* Pb3SnMgTe5 (R3m, #160): r2SCAN directionally averaged hole effective mass (harmonic mean) 0.125 m0
* NiTa2Cl12 (P-1), -3.6% uniaxial strain along [100]: r2SCAN+rVV10 (remark: doubtful) directionally averaged hole effective mass (harmonic mean) 3.885 m0
* In4AlP4Sb (Imm2), at 4 GPa: r2SCAN (remark: doubtful) directionally averaged hole effective mass (harmonic mean) 0.221 m0
* TiGeSi2O8 (Pm, #6): r2SCAN directionally averaged hole effective mass (harmonic mean) 1.519 m0
* C7H5BrO2 (P2_1, #4): rVV10 (remark: doubtful) directionally averaged hole effective mass (harmonic mean) 2.350 m0
* Sc2Se3 (scandium(III) selenide) (Fddd, #70), +3% [001] uniaxial strain, lateral dimensions fixed: LDA directionally averaged hole effective mass (harmonic mean) 0.337 m0
* dry ice (carbon dioxide), P = 2 GPa: rVV10 (remark: doubtful) directionally averaged hole effective mass (harmonic mean) 3.612 m0
* BeAg2SiTe3S (P1, #1): PBEsol+D3 directionally averaged hole effective mass (harmonic mean) 0.231 m0
* SnC2N2S2 (P-1, #2): HLE16 (remark: doubtful) directionally averaged hole effective mass (harmonic mean) 1.078 m0
* Sr3In4O9 (R32): PBEsol (remark: doubtful) directionally averaged hole effective mass (harmonic mean) 2.046 m0
* Na4UO5 (I4/m, #87): LDA directionally averaged hole effective mass (harmonic mean) 2.981 m0
* W2Mo2SeTe7 (P3m1): GLLB-SC (remark: doubtful) directionally averaged hole effective mass (harmonic mean) 1.655 m0
* In3Al3P4As2 (P3m1, #156), (0001) biaxial strain, ε_∥ = +3%, ε_⊥ = 0: MS0 directionally averaged hole effective mass (harmonic mean) 0.257 m0, strain energy E_s 22.48 meV/atom, average in-plane normal stress (+ tensile, − compressive) 4.808 GPa
* ordered Ta1.5Nb0.5O5 (Cm, #8), P = 4 GPa: HSE06 (remark: doubtful) directionally averaged hole effective mass (harmonic mean) 2.015 m0
* MgZn3Hg2Te6 (C2, #5), (001) biaxial strain, ε_∥ = +1.6%, ε_⊥ = 0: r2SCAN directionally averaged hole effective mass (harmonic mean) 0.195 m0, strain energy E_s 4.567 meV/atom, average in-plane normal stress (+ tensile, − compressive) 1.438 GPa
* Cs2Rb2KCuP2 (R-3m, #166): r2SCAN directionally averaged hole effective mass (harmonic mean) 1.596 m0